With DFT (LDA), we obtain for Ba₄BiTe₂I (I4/mmm, #139) a shear modulus (VRH average) of 17.23 GPa, an E_Hill of 44.14 GPa, an elastic modulus C11 of 89.07 GPa, an elastic modulus C12 of 7.21 GPa and an elastic modulus C13 of 7.68 GPa.

With PET-OMat-S (machine-learned potential), we obtain for YRhP (I41md) a shear modulus (VRH average) of 34.52 GPa, an E_Hill of 95.48 GPa, an elastic modulus C11 of 164.6 GPa, an elastic modulus C12 of 96.80 GPa, an elastic modulus C13 of 132.6 GPa and an elastic modulus C33 of 213.9 GPa.

Calculations on Hf₃Pt (Cmcm, #63) with PET-OMat-S (machine-learned potential) yield a shear modulus (VRH average) of 33.44 GPa, an E_Hill of 92.21 GPa, a Hill-averaged Poisson ratio of 0.379, a longitudinal sound velocity v_l (polycrystalline) of 3.419 km s⁻¹, a v_t (polycrystal) of 1.511 km s⁻¹ and a Θ_D (elastic) of 184.9 K.

With SevenNet-l3i5 (machine-learned potential), we obtain for Li₃VS₃Te (R3m, #160) a shear modulus (VRH average) of 6.83 GPa, an E_Hill of 17.76 GPa, an elastic modulus C11 of 24.42 GPa, an elastic modulus C12 of 9.00 GPa, an elastic modulus C13 of 11.84 GPa and an elastic modulus C33 of 20.07 GPa.

Calculations on Sc₄CGa₂ (I4/mmm, #139) with SevenNet-0 (machine-learned potential) yield a shear modulus (VRH average) of 17.33 GPa, an E_Hill of 47.88 GPa, an elastic modulus C11 of 147.4 GPa, an elastic modulus C12 of 28.08 GPa, an elastic modulus C13 of 37.63 GPa and an elastic modulus C33 of 106.6 GPa.

With DFT-PBEsol, we obtain for KAu₂AsO₄ (I222, #23) a shear modulus (VRH average) of 7.95 GPa, an E_Hill of 21.93 GPa, a Hill-averaged Poisson ratio of 0.379, a longitudinal sound velocity v_l (polycrystalline) of 2.422 km s⁻¹ and a v_t (polycrystal) of 1.068 km s⁻¹.

Calculations on K₃TeO₃F₃ (R3, #146) with DFT-PBEsol yield a shear modulus (VRH average) of 16.62 GPa, an E_Hill of 42.94 GPa, an elastic modulus C11 of 65.99 GPa, an elastic modulus C12 of 30.89 GPa and an elastic modulus C13 of 24.02 GPa.

Calculations on Na₂LiVH₆ (Fm-3m, #225) with PET-OMat-S (machine-learned potential) yield a shear modulus (VRH average) of 23.79 GPa, an E_Hill of 58.21 GPa, an elastic modulus C11 of 61.74 GPa, an elastic modulus C12 of 21.73 GPa, an elastic modulus C44 of 26.71 GPa and a Hill-averaged Poisson ratio of 0.223.

With MACE-MPA-0 (machine-learned potential), we obtain for Ni₅Co₂Pt₄ (Cm, #8) a shear modulus (VRH average) of 87.59 GPa, an E_Hill of 231.7 GPa, a Hill-averaged Poisson ratio of 0.323, a longitudinal sound velocity v_l (polycrystalline) of 4.892 km s⁻¹, a v_t (polycrystal) of 2.504 km s⁻¹ and a Θ_D (elastic) of 356.3 K.

With MACE-MPA-0 (machine-learned potential), we obtain for IrAu7 (Fm-3m) a shear modulus (VRH average) of 30.15 GPa, an E_Hill of 84.98 GPa, an elastic modulus C11 of 182.0 GPa, an elastic modulus C12 of 142.8 GPa, an elastic modulus C44 of 40.26 GPa and a Hill-averaged Poisson ratio of 0.409.

Calculations on HfCoNiSi₃ (R3m, #160) with PET-OMat-S (machine-learned potential) yield a shear modulus (VRH average) of 54.63 GPa, an E_Hill of 146.1 GPa, an elastic modulus C11 of 231.9 GPa, an elastic modulus C12 of 98.34 GPa, an elastic modulus C13 of 113.8 GPa and an elastic modulus C33 of 225.5 GPa.

With SevenNet-l3i5 (machine-learned potential), we obtain for Ti₂Co₃Cu₂ (R3m, #160) a shear modulus (VRH average) of 27.15 GPa, an E_Hill of 77.35 GPa, an elastic modulus C11 of 224.1 GPa, an elastic modulus C12 of 130.6 GPa, an elastic modulus C13 of 139.7 GPa and an elastic modulus C33 of 286.8 GPa.